Computed values

[DFT (r2SCAN)] BP (F-43m, cubic), pure shear stress on the (111) plane in the [11-2] direction: bond distance r_B–P (bond with the largest elongation, shear strain 17.5%) = 2.019 Å, bond distance r_B–P (bond with the largest elongation, shear strain 21%) = 2.027 Å, bond distance r_B–P (bond with the largest elongation, shear strain 24.5%) = 2.037 Å, bond distance r_B–P (bond with the largest elongation, shear strain 28%) = 2.045 Å, bond distance r_B–P (bond with the largest elongation, shear strain 31.5%) = 2.055 Å, bond distance r_B–P (bond with the largest elongation, shear strain 35%) = 2.067 Å